Computed values

According to DFT-LDA, AgCo2Nb [#225] has an enthalpy of formation of 0.05 eV/atom. According to DFT-LDA, Ge2Bi2S2Te3 [#160] (remark: doubtful: it includes the strain energy of another functional's geometry) has an enthalpy of formation of -0.20 eV/atom. At the r2SCAN+D3(BJ) level, AsS2 [#12] shows an enthalpy of formation of -0.14 eV/atom. At the GGA-PBEsol level, Ni3Sb [#221] shows an enthalpy of formation of -0.18 eV/atom. Experiment gives Ni3Sb (δ, Pmmn) a formation enthalpy of -75.3 kJ/mol. At the MS-PBEl level, V2C [I4/mcm] (remark: doubtful: it includes the strain energy of another functional's geometry) shows an enthalpy of formation of -0.38 eV/atom. In the lab, V2C (β, hexagonal, P63/mmc) shows a formation enthalpy of -0.5092 eV/atom (298 K). According to RPA@r2SCAN, YRh2GeP [I4mm] has an enthalpy of formation of -1.02 eV/atom. At the PET-OMat-S (machine-learned potential) level, MgBa5 [#65] shows an enthalpy of formation of 0.04 eV/atom. According to GGA-PBEsol, CaAg2GeS2Se2 [#42] has an enthalpy of formation of -0.64 eV/atom. According to r2SCAN meta-GGA, Ni3CoNb4Si4 [#6] has an enthalpy of formation of -0.74 eV/atom. According to TM, GaCu2PtSc4 [#166] (remark: doubtful: it includes the strain energy of another functional's geometry) has an enthalpy of formation of -0.59 eV/atom. According to GGA-PBEsol, Zn7Se5Te2 [#160] has an enthalpy of formation of -0.57 eV/atom. At the vdW-DF3-opt2 level, GaNaS2 [#122] shows an enthalpy of formation of -1.05 eV/atom. According to GGA-PBEsol, ZrSc2SrO6 [#123] has an enthalpy of formation of -2.98 eV/atom. According to r2SCAN meta-GGA, Ti3Sc3P2As3Sb [#8] (remark: doubtful: it includes the strain energy of another functional's geometry) has an enthalpy of formation of -1.21 eV/atom. At the GGA-PBEsol level, AlCr2ZrC2 [#194] shows an enthalpy of formation of -0.34 eV/atom. According to HSE06 hybrid DFT, Pd7Ge [Fm-3m] has an enthalpy of formation of -0.29 eV/atom. At the r2SCAN meta-GGA level, RuNaO3 [#14] (remark: doubtful: it includes the strain energy of another functional's geometry) shows an enthalpy of formation of -1.30 eV/atom. According to HSE06 hybrid DFT, GaInCu2Ag2Sc2 [#115] has an enthalpy of formation of -0.34 eV/atom. According to r2SCAN meta-GGA, NiCo2Mo [#139] (remark: doubtful: it includes the strain energy of another functional's geometry) has an enthalpy of formation of 0.13 eV/atom. At the WC level, hexagonal NiCsF3 (FM ordering) (remark: doubtful: it includes the strain energy of another functional's geometry) shows an enthalpy of formation of -2.13 eV/atom. At the MACE-MPA-0 (machine-learned potential) level, InCo2Y [#194] shows an enthalpy of formation of -0.11 eV/atom. At the OFR2 level, NiCo4Fe4Mn [#99] (remark: doubtful: it includes the strain energy of another functional's geometry) shows an enthalpy of formation of 0.05 eV/atom. According to GGA-PBEsol, Al2In2SbAs3 [#65] has an enthalpy of formation of -0.05 eV/atom. At the RPA@r2SCAN level, RhV [#123] shows an enthalpy of formation of -0.40 eV/atom.